Within DFT-PBEsol, orthorhombic UCo2Pt2Sn (Imm2, no. 44) (1 + 1 superlattice) (remark: doubtful) is found to have a formation energy of -0.33 eV/atom.
monoclinic Cu2C2N2SeS (Pm, no. 6) (1 + 1 superlattice) was studied in DFT-PBEsol, where its ΘD (elastic) equals 282.4 K.
Within MACE-MPA-0 (machine-learned potential), tetragonal LaRuIrAsSi (P4mm, no. 99) (1 + 1 superlattice) is found to have a formation energy of -0.89 eV/atom.
Within LAK, hexagonal SrMg3Ag2 (P6/mmm, no. 191) (remark: doubtful: it includes the strain energy of another functional's geometry) is found to have a formation energy of -0.13 eV/atom.
Within HSE06+D3, trigonal YLuH2ClI3 (P3m1, no. 156) (1 + 1 superlattice) is found to have a cell volume per atom of 24.9 Å³ per atom.
Within DFT-HSE06, tetragonal InBiV2O8 (I-4, no. 82) (1 + 1 superlattice) is found to have a median optical transition energy of 7.303 eV.
tetragonal MnCu4ZnInGa (P4/mmm, no. 123) (1 + 1 superlattice) was studied in WC, where its total magnetic moment per atom equals 0.42 Bohr magnetons per atom.
Within DFT-PBEsol, tetragonal SrLiIn2Sn (I4mm, no. 107) is found to have a density of states N(E) averaged over approximately EF ± 0.4 eV of 0.221 states/eV per atom.
Within PET-OMat-S (machine-learned potential), tetragonal Ni2MnFe (P4/mmm, no. 123) (1 + 1 superlattice) (remark: not the ground state) is found to have an elastic stiffness c44 of 119.8 GPa, a Poisson's ratio from the Hill-averaged bulk and shear moduli of 0.197, a longitudinal acoustic velocity (polycrystalline average) of 4.698 km s⁻¹, a polycrystalline transverse sound velocity of 2.887 km s⁻¹ and a ΘD (elastic) of 423.7 K.
TaWS4 (R3m) (2 + 2 superlattice) was studied in rVV10, where its calculated energy gap equals 0.00 eV.
monoclinic IrFe2Co2Ni (P2, no. 3) (1 + 1 superlattice) was studied in DFT-r2SCAN (remark: doubtful: it includes the strain energy of another functional's geometry), where its formation energy equals -0.01 eV/atom.
monoclinic FeReAu2Ga4 (P2/m, no. 10) (2 + 2 superlattice) was studied in PBEsol+DMFT, where its largest paramagnetic-state d-shell local moment at long times equals 0.969 μ_B, its max. d-shell μ_inst equals 1.946 μ_B and its quasiparticle mass enhancement equals 1.729.